Simulation summary

With r²SCAN molecular dynamics, we obtain for the recoil ejection of F from the surface of initially bare Mo(100), then modified (added F: 5.1 per nm²) (kick along the outward normal to the F atom, which has 2 F-Mo bonds to the surface and is outermost, 0.79 nm² cell at 0 K, one trajectory after a recoil of 6.045 eV) (remark: the fragment may still share charge with the slab where its flight was stopped) a F kinetic energy perpendicular to the surface at 7.06 fs of 5.12 eV, a F kinetic energy perpendicular to the surface at 15.05 fs of 3.71 eV, a F kinetic energy perpendicular to the surface at 22.84 fs of 2.74 eV, a F kinetic energy perpendicular to the surface at 33.9 fs of 1.93 eV and a F kinetic energy perpendicular to the surface at 46.8 fs of 1.50 eV.

With r²SCAN molecular dynamics, we obtain for the recoil ejection of F from the surface of GaN(10-10) with one F on each top Ga and one H on each top N (outermost F atom with 1 F-Ga bond to the surface, 6.153 eV recoil along the outward surface normal, 0.99 nm² cell, 0 K, single trajectory) a F kinetic energy perpendicular to the surface at 7.09 fs of 4.82 eV, a F kinetic energy perpendicular to the surface at 15.47 fs of 3.12 eV, a F kinetic energy perpendicular to the surface at 24.47 fs of 2.00 eV, a F kinetic energy perpendicular to the surface at 37.97 fs of 1.25 eV, a F kinetic energy perpendicular to the surface at 52.97 fs of 0.89 eV and a F kinetic energy perpendicular to the surface at 69.47 fs of 0.71 eV.